| Formula | Case | Functional | Remark | E_rem, lowest value among the sites found, any ligands sourced from the surface [eV] |
|---|---|---|---|---|
| initially bare 4H-SiC(11-20), after adsorbing 11.2 HF per nm² | removal of one surface atom as CF4(g), 1.07 nm² cell | HSE06//r2SCAN+rVV10 | not checked against measurements; a rebuilt layer, which a real surface needn't reach; an upper bound | 9.87 |
| Si(100)-(2×1) passivated with one H per dimer atom (two per dimer) at an adsorbed HF coverage of 5.1 per nm² | removal of one surface atom as SiF4(g), 1.18 nm² cell | HSE06//r2SCAN+rVV10 | not checked against measurements; a rebuilt layer, which a real surface needn't reach; an upper bound | 2.31 |
| Ge(111), with one H on each top Ge atom, after adsorbing 1.6 H per nm² | removal of one surface atom as GeH4(g), 1.25 nm² cell | RPBE//r2SCAN+rVV10 | not checked against measurements; a rebuilt layer, which a real surface needn't reach; an upper bound | 1.41 |